Boltzmann equation in r2SCAN+U predicts that MoSmO3 (R-3) (remark: without scattering by spins) has a ratio of the best direction's lattice thermal conductivity to the worst's at 300 K by the Boltzmann equation in r2SCAN+U of 1.19, a lattice thermal conductivity in its worst direction at 300 K by the Boltzmann equation in r2SCAN+U of 6.08 W/(m K) and a mean lattice thermal conductivity in r2SCAN+U at 300 K of 6.45 W/(m K).
Boltzmann equation in r2SCAN+U gives MgNiO2 (Imma) (remark: without scattering by spins) a ratio of the best direction's lattice thermal conductivity to the worst's at 300 K by the Boltzmann equation in r2SCAN+U of 1.07, a lattice thermal conductivity in its worst direction at 300 K by the Boltzmann equation in r2SCAN+U of 36.20 W/(m K) and a mean lattice thermal conductivity in r2SCAN+U at 300 K of 37.8 W/(m K).
Boltzmann equation in r2SCAN+U gives V2ThCaO8 (C2/c) a ratio of the best direction's lattice thermal conductivity to the worst's at 300 K by the Boltzmann equation in r2SCAN+U of 1.29, a lattice thermal conductivity in its worst direction at 300 K by the Boltzmann equation in r2SCAN+U of 3.18 W/(m K), a mean width of the phonons, as a share of their frequency, in r2SCAN+U at 300 K of 2.3 % and a mean lattice thermal conductivity in r2SCAN+U at 300 K of 3.55 W/(m K).
Boltzmann equation in r2SCAN+U gives CrCoB2O6 (C2/c) (remark: without scattering by spins) a ratio of the best direction's lattice thermal conductivity to the worst's at 300 K by the Boltzmann equation in r2SCAN+U of 1.37, a lattice thermal conductivity in its worst direction at 300 K by the Boltzmann equation in r2SCAN+U of 29.70 W/(m K) and a mean lattice thermal conductivity in r2SCAN+U at 300 K of 34.4 W/(m K).
Boltzmann equation in r2SCAN+U gives CdZn3Ni4Pd2Pt2O16 (C2) (remark: without scattering by spins) a ratio of the best direction's lattice thermal conductivity to the worst's at 300 K by the Boltzmann equation in r2SCAN+U of 1.09, a lattice thermal conductivity in its worst direction at 300 K by the Boltzmann equation in r2SCAN+U of 16.08 W/(m K), a mean lattice thermal conductivity at 300 K by the Boltzmann equation in r2SCAN+U of 16.96 W/(m K) and a mean lattice thermal conductivity in r2SCAN+U at 300 K in grains of 50 nm of 4.4 W/(m K).
Boltzmann equation in r2SCAN+U gives monoclinic WO2 (remark: without scattering by spins) a ratio of the best direction's lattice thermal conductivity to the worst's at 300 K by the Boltzmann equation in r2SCAN+U of 1.79, a lattice thermal conductivity in its worst direction at 300 K by the Boltzmann equation in r2SCAN+U of 14.15 W/(m K) and a mean lattice thermal conductivity in r2SCAN+U at 300 K of 21.4 W/(m K).
Boltzmann equation in r2SCAN+U gives VMg2O3 (P-3m1) (remark: without scattering by spins) a ratio of the best direction's lattice thermal conductivity to the worst's at 300 K by the Boltzmann equation in r2SCAN+U of 1.38, a lattice thermal conductivity in its worst direction at 300 K by the Boltzmann equation in r2SCAN+U of 22.47 W/(m K), a mean lattice thermal conductivity at 300 K by the Boltzmann equation in r2SCAN+U of 28.18 W/(m K) and a mean lattice thermal conductivity in r2SCAN+U at 300 K in grains of 20 nm of 11.8 W/(m K).
Boltzmann equation in r2SCAN+U predicts that CaCrTiP3O12 (R3c) (remark: without scattering by spins) has a ratio of the best direction's lattice thermal conductivity to the worst's at 300 K by the Boltzmann equation in r2SCAN+U of 1.12, a lattice thermal conductivity in r2SCAN+U at 300 K in the worst direction of 2.00 W/(m K) and a mean lattice thermal conductivity at 300 K by the Boltzmann equation in r2SCAN+U of 2.11 W/(m K).
Boltzmann equation in r2SCAN+U gives InMoO4 (Cmmm) (remark: without scattering by spins) a ratio of the best direction's lattice thermal conductivity to the worst's at 300 K by the Boltzmann equation in r2SCAN+U of 2.87, a lattice thermal conductivity in its worst direction at 300 K by the Boltzmann equation in r2SCAN+U of 9.74 W/(m K) and a mean lattice thermal conductivity in r2SCAN+U at 300 K of 17.3 W/(m K).
Boltzmann equation in r2SCAN+U gives MnNiO3 (R3c) (remark: without scattering by spins) a ratio of the best direction's lattice thermal conductivity to the worst's at 300 K by the Boltzmann equation in r2SCAN+U of 1.09, a lattice thermal conductivity in its worst direction at 300 K by the Boltzmann equation in r2SCAN+U of 25.99 W/(m K) and a mean lattice thermal conductivity in r2SCAN+U at 300 K of 26.7 W/(m K).
Boltzmann equation in r2SCAN+U gives Cu2SrO3 (Cmmm) (remark: without scattering by spins) a ratio of the best direction's lattice thermal conductivity to the worst's at 300 K by the Boltzmann equation in r2SCAN+U of 2.75, a lattice thermal conductivity in its worst direction at 300 K by the Boltzmann equation in r2SCAN+U of 4.62 W/(m K) and a mean lattice thermal conductivity in r2SCAN+U at 300 K of 8.64 W/(m K).
Boltzmann equation in r2SCAN+U predicts that CuZn2As2O8 (P-1) (remark: without scattering by spins) has a ratio of the best direction's lattice thermal conductivity to the worst's at 300 K by the Boltzmann equation in r2SCAN+U of 2.05, a lattice thermal conductivity in its worst direction at 300 K by the Boltzmann equation in r2SCAN+U of 3.70 W/(m K) and a mean lattice thermal conductivity at 300 K by the Boltzmann equation in r2SCAN+U of 5.80 W/(m K).
Boltzmann equation in r2SCAN+U gives monoclinic CuO (remark: without scattering by spins) a ratio of the best direction's lattice thermal conductivity to the worst's at 300 K by the Boltzmann equation in r2SCAN+U of 2.17, a lattice thermal conductivity in its worst direction at 300 K by the Boltzmann equation in r2SCAN+U of 31.72 W/(m K) and a mean lattice thermal conductivity at 300 K by the Boltzmann equation in r2SCAN+U of 48.42 W/(m K). Measurements on it find a thermal conductivity of 13.5 W/(m K) (298 K).
Boltzmann equation in r2SCAN+U gives Al2CuO4 (I4_1/amd) (remark: without scattering by spins) a ratio of the best direction's lattice thermal conductivity to the worst's at 300 K by the Boltzmann equation in r2SCAN+U of 1.10, a lattice thermal conductivity in its worst direction at 300 K by the Boltzmann equation in r2SCAN+U of 5.99 W/(m K), a mean lattice thermal conductivity at 300 K by the Boltzmann equation in r2SCAN+U of 6.20 W/(m K) and a mean lattice thermal conductivity in r2SCAN+U at 300 K in grains of 20 nm of 3.9 W/(m K).
Boltzmann equation in r2SCAN+U gives Ca2AgNi2V2O12As (Ibca) (remark: without scattering by spins) a ratio of the best direction's lattice thermal conductivity to the worst's at 300 K by the Boltzmann equation in r2SCAN+U of 1.13, a lattice thermal conductivity in its worst direction at 300 K by the Boltzmann equation in r2SCAN+U of 2.28 W/(m K) and a mean lattice thermal conductivity at 300 K by the Boltzmann equation in r2SCAN+U of 2.46 W/(m K).
Boltzmann equation in r2SCAN+U predicts that MgFeTi4O10 (Amm2) (remark: without scattering by spins) has a ratio of the best direction's lattice thermal conductivity to the worst's at 300 K by the Boltzmann equation in r2SCAN+U of 1.21, a lattice thermal conductivity in its worst direction at 300 K by the Boltzmann equation in r2SCAN+U of 6.80 W/(m K) and a mean lattice thermal conductivity at 300 K by the Boltzmann equation in r2SCAN+U of 7.60 W/(m K).